First-principles data

## Al(110)/MoO3(100) interface
r²SCAN+rVV10 results
remark: this method failed a lab check: work of separation
work of separation (WoS): 2.06 J m-2